Task: estimate the rev-vdW-DF2 result for MoOCl4 (space group P-1) (remark: has imaginary modes).
Answer: nearest-neighbor Cl-Cl distance 3.196 angstrom, closest Cl-Mo contact 2.283 angstrom, closest Cl-O contact 3.072 angstrom, closest Mo-O contact 1.667 angstrom and nearest-neighbor O-O distance 3.277 angstrom